First-principles data

We ran LAK on r2SCAN geometries on a Zn atom (bonded to 6 O; to 5 O without the defect; 2.66 Å from the defect) at interstitial H (charge +1; as a hydroxyl; nearest metals In at 2.5 Å, In at 2.6 Å, Zn at 2.7 Å, In at 2.8 Å and Zn at 2.8 Å) in amorphous In-Ga-Zn-O (In:Ga:Zn = 1:1:2) (remark: such values missed their lab check; a learned potential made the glass) and found that its ⁶⁷Zn quadrupolar coupling constant C_Q is 23.2 MHz.
When a C atom (in C6H18N3Sn; bonded to 3 H and N; one of 6 alike) of reacted Sn(NMe2)4 (split into C6H18N3Sn (on Rh) and C2H6N (on Rh)) on clean (111) surface of rhodium (surface coverage 1.01 nm⁻²) is calculated with r2SCAN on r2SCAN+rVV10 geometries (remark: other products may be lower), the ground-state q<sub>Bader</sub>(C) is 0.27 e, the Q<sub>Bader</sub> of C (final state, incl. core-hole charge) is -0.80 e, the Bader electrons gained by the adsorbate upon core-hole creation (overestimates the charge transfer) is 0.61 and the initial-state ΔBE(C 1s) range across like atoms (max − min) is 0.29 eV.
When the etch step (*O)3SiF + MeOH(g) → (*O)2SiF(OCH3) + *OH (MeOH breaking the Si-O back bond) on α-cristobalite SiO2(101) with 4.9 single silanols per nm² (1.63 nm² cell) is calculated with r2SCAN+rVV10 (remark: charges from the smooth valence density), the net Bader charge on the Si atom involved in the reaction at the transition state is 3.26 e and the net Bader charge on the H atom involved in the reaction at the transition state is 0.66 e.
We ran DFT-r2SCAN on YTe<sub>3</sub> [Cmcm] (r2SCAN cell and atomic positions, with b > c > a) (remark: without dispersion, so weakly bound layers or chains may lie too far apart) and found that its ballistic conductance per unit area across the (001) plane is 0.487 ×10¹⁵ S/m², its ballistic conductance per unit area across the (100) plane is 0.487 ×10¹⁵ S/m², its ballistic conductance per unit area across the (010) plane is 0.0224 ×10¹⁵ S/m², its ballistic conductance per unit area across the (110) plane is 0.480 ×10¹⁵ S/m², its ballistic conductance per unit area across the (101) plane is 0.407 ×10¹⁵ S/m² and its ballistic conductance per unit area across the (011) plane is 0.481 ×10¹⁵ S/m².
We ran ωB97M-V/SMD//B3LYP-D4 on the aqueous cleavage of the Si-O bond of Si(CH3)3-OSiH3 (a cluster model of a low-k organosilicate) by water (helped by H2SO4) (3 further explicit waters, etchant at 1 mol/L, its parts already together, associative path) (remark: this method missed its lab check; the change with temperature is unreliable) and found that its Δ‡G at 80 °C (greatest increase from the reactants or any preceding local minimum) is 96.8 kJ/mol, its log10 of the pseudo-first-order Eyring rate constant per bond in s⁻¹ at 80 °C and 1 mol/L preassociated etchant is -1.5, its Δ‡G at 160 °C (greatest increase from the reactants or any preceding local minimum) is 110.7 kJ/mol and its log10 of the pseudo-first-order Eyring rate constant per bond in s⁻¹ at 160 °C and 1 mol/L preassociated etchant is -0.4.
We ran DFT-HSE06 on an Al interstitial in zinc blende GaP [F-43m] and found that its d<sub>min</sub>(Al–P), q = +3 is 2.35 Å and its d<sub>min</sub>(Al–P), q = -1 is 2.31 Å.
We ran DFT-r2SCAN on w-AlN:B with B at 8.33% of cation sites (fully relaxed, single Al<sub>44</sub>B<sub>4</sub>N<sub>48</sub> SQS) (remark: the same calculation in r2SCAN+rVV10 missed its lab check) and found that its basal-plane high-frequency permittivity ε<sub>∞</sub>,11, 3 ∥ c is 4.25 and its ε<sub>∞</sub> parallel to c is 4.44.
When an O atom (bonded to 1 In, 1 Ga and 1 Zn; 2.71 Å from the defect) at an O vacancy (charge 0; the missing O was bonded to 1 In, 1 Ga and 1 Zn; nearest metals Ga at 1.7 Å, In at 1.8 Å, Zn at 2.5 Å, Zn at 3.3 Å and Zn at 3.5 Å) in amorphous In-Ga-Zn-O (In:Ga:Zn = 1:3:6) is calculated with DFT-r2SCAN (remark: such values missed their lab check; a learned potential made the glass), the ¹⁷O quadrupole coupling constant (C_Q) is 3.86 MHz and the quadrupolar asymmetry is 0.75.
We ran r2SCAN+rVV10 on the reaction SiH4(g) → SiH3* + H* (dissociative adsorption) at the two atoms of one dimer (bare Ge and bare Ge) on clean Si(001)-2×1, with its top two layers of Ge (2.36 nm² cell) (remark: not checked against measurements) and found that its E<sub>ads</sub> of the unreacted molecule (negative = bound) is -0.35 eV and its overall reaction energy, from the separated reactants to the product is -1.53 eV.
We ran DFT-r2SCAN on α-MoSi2 [I4/mmm] (remark: not checked against measurements) and found that its EPC constant λ is 0.0888, its transport electron-phonon coupling constant λ<sub>tr</sub> along a is 0.0868, its λ<sub>tr</sub>,c is 0.0833 and its ω<sub>ln</sub> (log-averaged phonon frequency) is 31.4 meV.
We ran r2SCAN on r2SCAN+rVV10 geometries on a C atom (bonded to 3 H and N; C-N 1.44 Å; one of 4 alike) of intact adsorbed Sn(NMe2)4 on clean (0001) surface of ruthenium (surface coverage 0.99 nm⁻²) (remark: partly dissociated, with a bond stretched by over 18%; at best metastable, as a reacted form is lower) and found that its ground-state q<sub>Bader</sub>(C) is 0.37 e, its Q<sub>Bader</sub> of C (final state, incl. core-hole charge) is -0.76 e, its Bader electrons gained by the adsorbate upon core-hole creation (overestimates the charge transfer) is 0.58 and its initial-state ΔBE(C 1s) range across like atoms (max − min) is 0.08 eV.
When a freestanding 1.86 nm thick membrane with (100) surface orientation, made of Au [Fm-3m] (9-layer slab at 300 K, current in the [011] direction) is calculated with PBEsol on rescaled r2SCAN geometries (remark: not checked against measurements), the G<sub>ball</sub>/W (ΔE<sub>F</sub> = -0.2 eV) is 20.8 G₀/nm, the G<sub>ball</sub>/W (ΔE<sub>F</sub> = -0.1 eV) is 20.7 G₀/nm, the G<sub>ball</sub>/W (ΔE<sub>F</sub> = +0.1 eV) is 21.6 G₀/nm and the G<sub>ball</sub>/W (ΔE<sub>F</sub> = +0.2 eV) is 22.1 G₀/nm.
When the reaction Hf(OiPr)4 → C12H27HfO4* + H* (by C-H scission; Hf(OiPr)4 = tetraisopropoxohafnium) at a full inhibitor layer of acetylacetone (enol) (bound by Hacac → C5H7O2* + ½ H2; 2.7 per nm²) on bare tungsten(110) (supercell area of 1.48 nm²) is calculated with rev-vdW-DF2//r2SCAN+rVV10 (remark: not checked against measurements), the transition-state energy relative to the separated reactants is 1.53 eV, the energy barrier with respect to the adsorbed state is 2.28 eV, the shift of the transition-state energy by the inhibitor, inhibited less uninhibited surface, each at its best site is 4.30 eV and the ΔE<sub>rxn</sub> (separated reactants → adsorbed products) is 0.84 eV.
When the γ-line for a rigid shift of 1/3[1-100] on the (0001) plane of SiC [P6<sub>3</sub>mc] (6H polytype, glide-set plane, hole-doped to a carrier density of 2×10²⁰ cm⁻³) is calculated with PBEsol on r2SCAN geometries (remark: not checked against measurements), the unstable stacking fault energy γ<sub>usf</sub> with relaxation only normal to the slip plane is 2807 mJ/m² and the generalised stacking fault energy at complete slip, with relaxation restricted to the normal direction is 2.8 mJ/m².
When the reaction Ru(EtCp)2 → C14H17Ru* + H* (by C-H scission; Ru(EtCp)2 = bis(ethylcyclopentadienyl)ruthenium) at a full inhibitor layer of acetic acid (bound by AcOH + OH* → C2H3O2* + H2O; 5.6 per nm²) on OH-covered Cu<sub>2</sub>O(100) (5.6 bridging OH per nm²), a model for native Cu oxide (supercell area of 1.43 nm²) is calculated with optB88-vdW//r2SCAN+rVV10 (remark: not checked against measurements; a higher saddle may lie on the way; other bonds change too), the transition-state energy relative to the separated reactants is 2.31 eV, the energy barrier with respect to the adsorbed state is 3.12 eV and the shift of the transition-state energy by the inhibitor, inhibited less uninhibited surface, each at its best site is 1.82 eV.
When gaseous Mo(PF3) (name: (trifluorophosphine)molybdenum) is calculated with PBE0-D3(BJ)//ωB97X-D3(BJ) (remark: the triplet is spin-contaminated, so the true gap may differ much; a ground state's spin is unsure), the triplet energy relative to the quintet (without ZPE) is 0.66 eV.
When the Ru_Cu-N_i pair in Cu [Fm-3m] (supercell with 108 lattice sites) is calculated with PBEsol on rescaled r2SCAN geometries (remark: not checked against measurements), the binding energy (most stable structure identified, positive for attraction and negative for repulsion) is 0.640 eV.
When the reaction AlH(N(CH3)2)* → AlH* + N(CH3)2* on Al/Sc-terminated Al3Sc(111) is calculated with rev-vdW-DF2 (remark: this method missed its lab check), the activation energy (E<sub>a</sub>) relative to the adsorbed reactant state is 1.24 eV.
We ran rev-vdW-DF2 on SiHCl3 adsorbed on Si-terminated NbSi2(10-12) (remark: some starts fell apart, so it may be short-lived) and found that its maximum Cl–Si bond distance in the adsorbate is 2.05 Å and its Si-H bond length of the adsorbed species is 1.48 Å.
When the reaction Hf(NMe2)4 → HfC8H24N4(H)* (in which the surface's O-H bond parts, with what it took from the surface in brackets; Hf(NMe2)4 = tetrakis(dimethylamido)hafnium) at a full inhibitor layer of chlorotrimethylsilane (bound by SiMe3Cl + H* → SiC3H9* + HCl; 2.5 per nm²), less one molecule per cell, on a-HfO<sub>2</sub> with an OH site density of 6.7 sites/nm² (supercell area of 1.19 nm²) is calculated with HSE06-D3(BJ)//r2SCAN+rVV10 (remark: not checked against measurements; a product has no bond to the surface, and might desorb; one patch of a glass that a learned potential made), the ΔE<sub>rxn</sub> (separated reactants → adsorbed products) is -1.16 eV.
We ran PBE0-D3(BJ)//ωB97X-D3(BJ) on gas-phase dissociative attachment (e + Al(SiH3)Cl2 → SiH3 + AlCl2⁻) (remark: not checked against measurements) and found that its minimum energy thermochemically required for the reaction at 0 K is 0.69 eV.
When a free-standing (101) film of 8 cation layers cut from polar orthorhombic (Pca21) ZrO2 (polar axis c, at +1.5% biaxial strain, bare) is calculated with r2SCAN+rVV10 (remark: this method missed its lab check; it may have no barrier to the lower form; only metastable), the interlayer relaxation between cation layers 7 and 8 relative to the bulk (numbered from the positive polar surface) is -18.6 %.
We ran ωB97M-V//ωB97X-D3(BJ) on the gas-phase DEA reaction TaO(OH)<sub>2</sub> + e⁻ → Ta(OH)<sub>2</sub> + O⁻ (remark: not checked against measurements; a ground state's spin is unsure) and found that its minimum energy thermochemically required for the reaction at 0 K is 6.17 eV.
When a substitutional vanadium impurity in diamond (C) is calculated with r2SCAN with HSE06 band edges (remark: such peaks were too low in GaN; this method missed its lab check on levels), the emission peak energy for radiative hole capture in charge state -1 is 3.03 eV.